DFT results

Crystal & Case & Method & Remark & Solution energy (taking up bixbyite Y2O3 and giving off monoclinic HfO2) [eV per Y] \\
\hline
vacuum-separated HfO$_{2}$ (101) slab containing 6 cation planes and constructed from the tetragonal structure (space group P42/nmc) & indexed on a 3.6 × 3.6 × 5.2 Å cell, with 2 H2O taken up on each face, doped with 2 Y for Hf and 1 O vacancy per 45 Å² cell, dopants in the second cation layer at the face with the lower vacuum level before doping & LDA on r2SCAN+rVV10 geometries & not checked against measurements & -0.383 \\
isolated slab with 6 metal-atom layers built from bulk P21/c Hf$_{0.5}$Zr$_{0.5}$O$_{2}$ in the ($\bar{1}$11) orientation & Hf and Zr in alternate planes, with 2 H2O taken up on each face, doped with 2 Y for Hf and 1 O vacancy per 44 Å² cell, dopants in the second cation layer at the face with the higher vacuum level before doping & LDA on r2SCAN+rVV10 geometries & not checked against measurements & 0.433 \\